DFT results

Formula & Space group & Functional & Result \\
\hline
Cu1 F6 Na3 & R$\bar{3}$ & r2SCAN+U & ρ 3.34 g/cc; energy relative to the most stable decomposition products 16 meV per atom \\
Al2Te2Se & C2221 & r2SCAN+rVV10 & ρ 4.37 g/cc; energy relative to the most stable decomposition products 29 meV per atom; cohesive energy 3.69 eV/atom \\